1. TiSn3Se8 (space group P2/m), +3.6% uniaxial strain along [100]: HSE06+D3(BJ) computed band gap 0.00 eV
2. monoclinic Ba4SbAs3O14 (space group C2/m): DFT (PBEsol) reciprocal of the direction-averaged inverse hole effective mass 1.410 m0, G_VRH 76.47 GPa, Hill Young's modulus EH 193.3 GPa, highest phonon frequency at q = 0 for the cell used in the calculation 736.4 cm-1, Poisson's ratio (Hill) 0.264, longitudinal acoustic velocity (polycrystalline average) 6.158 km s⁻¹
3. trigonal In6P3As2Sb (space group P3m1): PET-MAD-S 1.6 (machine-learned potential) elastic modulus C44 21.93 GPa, Poisson's ratio (Hill) 0.303, hardness (Vickers, empirical estimate) 3.952 GPa, longitudinal acoustic velocity (polycrystalline average) 4.218 km s⁻¹, polycrystalline shear wave velocity 2.243 km s⁻¹, Debye temperature derived from elastic moduli 245.7 K
4. LuRu2RhB2 (space group Cmmm): DFT (PBEsol) formation energy per atom -0.57 eV per atom